Calculated properties

compound  space group  case  functional  result
tetragonal Zn<sub>2</sub>GeS<sub>4</sub>  I-4  -  G0W0 from r2SCAN, before the exciton  calculated fundamental gap from G0W0 without electron–hole interaction 3.53 eV
orthorhombic Ta<sub>3</sub>Be<sub>12</sub>C<sub>10</sub>  Pmm2  -  r2SCAN  cell volume per atom 7.9 A^3/atom
hexagonal MnFeB  P6<sub>3</sub>mc  (11-20) slab, spin-paired calculation  PBEsol  electron work function 4.43 eV
V4CrGa3  P4/mmm  -  r2SCAN  calculated energy band gap 0.00 eV
triclinic Al<sub>2</sub>B  P-1  -  r2SCAN  calculated energy band gap 0.00 eV
orthorhombic Cs<sub>3</sub>Ag<sub>3</sub>Bi<sub>2</sub>  Cmce  (010) slab  r2SCAN  surface energy γ 0.15 J/m²
thiospinel CuTi<sub>2</sub>S<sub>4</sub>  Fd-3m  -  r2SCAN  density 3.84 g cm⁻³; decomposition energy (negative if stable) -25 meV per atom; cohesion energy 4.94 eV/atom; D(E<sub>F</sub>) 0.46 per eV per atom
tetragonal Ba<sub>2</sub>GeSiP<sub>4</sub>  P4<sub>1</sub>2<sub>1</sub>2  -  r2SCAN  cell volume per atom 25.5 A^3/atom